{"formula": "bare (001) face of GaAs with the β-type centered (4×4) reconstruction", "case": "neutral O atom on As's site, lateral cell area of 1.28 nm²", "xc": "RPBE//r2SCAN+rVV10", "remark": "r2SCAN+rVV10 missed its lab check; includes a rearrangement of the surface", "energy change on moving the substituent from the eighth atomic layer to the fourth (negative if favourable) [eV]": -0.66}